Computed values

[LAK on r2SCAN geometries] Ga₂O₃ with an amorphous structure, Ga atom (bonded to 4 O; to 5 O without the defect; 2.27 Å from the defect) at an O vacancy holding one H (charge +1; as H on metal; the missing O was bonded to 3 Ga; nearest metals Ga at 1.8 Å, Ga at 2.2 Å, Ga at 2.3 Å, Ga at 3.1 Å and Ga at 3.6 Å) (remark: such values missed their lab check; a learned potential made the glass): nuclear quadrupole coupling constant C_Q of ⁷¹Ga = 18.3 MHz
[HSE06 on r2SCAN geometries] amorphous Ga-Zn mixed oxide with a molar Ga-to-Zn ratio of 1:1, Ga atom (bonded to 4 O; 2.93 Å from the defect) at an O vacancy holding two H (charge +2; as one H on metal and a hydroxyl; the missing O was bonded to 2 Ga and 1 Zn; nearest metals Ga at 1.7 Å, Ga at 1.9 Å, Zn at 2.3 Å, Zn at 2.7 Å and Ga at 3.4 Å) (remark: such values missed their lab check; a learned potential made the glass): nuclear quadrupole coupling constant C_Q of ⁷¹Ga = 21.1 MHz
[LAK on r2SCAN geometries] amorphous Ga-Zn mixed oxide with a molar Ga-to-Zn ratio of 5:1, Ga atom (bonded to 4 O at 1.81 to 1.92 Å), sample 6, generated by quenching, no defect introduced (remark: such values missed their lab check; a learned potential made the glass): nuclear quadrupole coupling constant C_Q of ⁷¹Ga = -20.9 MHz
[HSE06 on r2SCAN geometries] amorphous Ga-Zn mixed oxide with a molar Ga-to-Zn ratio of 2:1, Ga atom (bonded to 4 O; 3.60 Å from the defect) at an O vacancy (charge +2; the missing O was bonded to 2 Ga and 1 Zn; nearest metals Ga at 2.0 Å, Ga at 2.3 Å, Zn at 2.5 Å, Ga at 3.1 Å and Ga at 3.4 Å) (remark: such values missed their lab check; a learned potential made the glass; includes a lasting rearrangement of the glass): nuclear quadrupole coupling constant C_Q of ⁷¹Ga = 24.9 MHz